Computed values

According to r2SCANh, Ag₈Ge₇P₂₄Si₈W [Cm, no. 8] has a formation energy of -0.06 eV/atom. At the r2SCAN meta-GGA level, Ir₇La₂ [R-3m, no. 166] shows a formation energy of -0.50 eV/atom. At the r2SCAN+rVV10 level, CeCsCuTe₄ [P4/nmm, no. 129] shows a formation energy of -1.01 eV/atom. At the r2SCAN meta-GGA level, RbTbO2 [R-3m] shows a formation energy of -2.96 eV/atom. According to r2SCAN meta-GGA, BRh₃Sb [P-1, no. 2] has a formation energy of -0.41 eV/atom. According to r2SCAN meta-GGA, AsHgO₃ [P-31m, no. 162] has a formation energy of -1.05 eV/atom. According to r2SCAN+rVV10, BiBr₄Li [C2/m, no. 12] has a formation energy of -1.10 eV/atom. At the HSEsol level, Al₁₆CdPb₇Te₃₂ [I422, no. 97] shows a formation energy of -0.51 eV/atom. At the r2SCAN+U level, Lu7ScW8O32 [C2] shows a formation energy of -2.94 eV/atom. According to r2SCAN meta-GGA, Th2Cu3 [Cmcm] has a formation energy of -0.15 eV/atom. At the r2SCAN+U level, Ca8La8Fe8Sn7GeO48 [P1] shows a formation energy of -2.69 eV/atom. At the r2SCAN meta-GGA level, AgBaScTe₃ [Cmcm, no. 63] shows a formation energy of -1.35 eV/atom.